Cs2KSnOF5 [I4mm] | mTASK | theoretical bandgap energy 5.7 eV
La2RhCd4Ge2 [I4/mmm] | HSE06 | theoretical bandgap energy 0.0 eV
Ta7W [C2/m], +2.25% shear strain between [010] and [001] | r2SCAN | theoretical bandgap energy 0.0 eV
MoPt3Cu2 [P4/mmm], -1% biaxial strain in the (001) plane | PBEsol | theoretical bandgap energy 0.0 eV
bismuth monotelluride (BiTe) [Fm-3m] | HSE12 | theoretical bandgap energy 0.0 eV
SbGaNAs [Pmm2] | PBEsol | theoretical bandgap energy 0.0 eV
Pb2HgZnSe4 [Pm] | B1WC | theoretical bandgap energy 1.7 eV
chromium aluminium carbide (Cr2AlC) [R3m] | HISS | theoretical bandgap energy 0.0 eV; vs expt.: Cr2AlC (MAX phase, P63/mmc): band gap = 0 eV (a metal, no gap)
In3Al3S2Te4 [Cm], on the lattice of In3Ga3S2Te4 | r2SCAN+D3(BJ) | theoretical bandgap energy 1.5 eV
Sc3IrO6 [R-3] | PBEsol | theoretical bandgap energy 2.0 eV
Li5Ir6Al [Immm] | r2SCAN+SOC | theoretical bandgap energy 0.0 eV
Cs2MgCdAg2S4 [C222] | WC | theoretical bandgap energy 2.1 eV
CsIBr [C2/m], C2/m order with 50% unlike pairs | PBEsol | theoretical bandgap energy 2.1 eV
Ru2NiAgAl6 [Amm2] | r2SCAN | theoretical bandgap energy 0.0 eV
In2Ga4TeS3Se2 [Cm], +3% shear strain between [010] and [001] | PBEsol+D3(BJ) | theoretical bandgap energy 1.2 eV
Rb2TeCl4I2 [I4/m] | sX-LDA | theoretical bandgap energy 2.1 eV